Crystal & Space group & System & Method & Remark & Result \\
\hline
Ba3Ag2Sb4 & C2/m & - & r2SCAN & - & Hill shear modulus 19.77 GPa; Hill Young's modulus E$_H$ 50.36 GPa; Hill-averaged Poisson ratio 0.274; aggregate compressional wave velocity V$_P$ 3.221 km/s; transverse elastic wave velocity in the polycrystal 1.798 km/s; Debye characteristic temperature from elastic data 184.7 K \\
cubic carbon diselenide (CSe$_2$) & Pa$\bar{3}$ & under 6 GPa & r2SCAN+rVV10 & - & calculated direct band gap 1.989 eV \\
Co3Ni5Sn4 & P3m1 & - & revTPSS & doubtful & total magnetic moment per atom 0.30 μB per atom \\
cubic F$_3$InNb & Pm$\bar{3}$m & - & PET-MAD-S 1.6 (machine-learned potential) & - & cell volume per atom 16.4 Å³/atom \\
Sc3Pb7 & Cmmm & - & PBEsol & - & wavenumber of the lowest-lying optical phonon at the Brillouin zone centre (negative if imaginary) 25.89 cm⁻¹ \\
rhombohedral GePb$_3$Se$_4$ & R$\bar{3}$m & - & PET-OMAD-S (machine-learned potential) & - & C$_{44}$ 44.71 GPa; Hill-averaged Poisson ratio 0.293; aggregate compressional wave velocity V$_P$ 3.272 km/s; transverse elastic wave velocity in the polycrystal 1.772 km/s; Debye characteristic temperature from elastic data 197.2 K \\
half-Heusler GePtTi & - & biaxially strained by -1.2% in the (110) plane & HSE06 & - & cell volume per atom 17.1 Å³/atom \\
W4PtGaS8 & F-43m & - & PET-OMat-S (machine-learned potential) & - & formation energy per atom -0.45 eV/atom \\
tetragonal Cu$_5$NiPt$_4$ & P4/mmm & - & PET-OMat-S (machine-learned potential) & - & Hill shear modulus 56.19 GPa; Hill Young's modulus E$_H$ 152.9 GPa; C$_{11}$ 279.0 GPa; C$_{12}$ 123.5 GPa; C$_{13}$ 165.2 GPa; C$_{33}$ 191.1 GPa \\
Sc3SiS2 & Immm & +0.5% biaxial strain in the (001) plane & r2SCAN & - & maximum distance from S to its first-shell neighbors 2.669 angstrom; out-of-plane strain normal to (001) -0.295 % \\
monoclinic C$_4$H$_7$I$_2$NTe$_2$ & Cc & +1.2% uniaxial strain parallel to [001] & HSE06 & - & lattice parameter a 18.76 angstrom; lattice parameter b 6.418 angstrom; lattice parameter c 13.75 angstrom; density 3.129 g/cm3; mean NN distance 1.481 angstrom; smallest first-neighbour distance of iodine 2.775 angstrom \\
Cs2MgSnP2 & P-4m2 & - & N12-SX & - & calculated VBM–CBM gap 0.00 eV \\